DFT results

At the rVV10 level, Mo2SSe2Te (Pm, #6) ((001)-plane biaxial strain: +1%) (remark: without LO-TO splitting) shows a highest-frequency Γ mode without LO–TO splitting of 370 1/cm.

According to DFT-PBEsol, MnNiIrPt (Pmmm, #47) (remark: without LO-TO splitting) has a highest-frequency Γ mode without LO–TO splitting of 250 1/cm.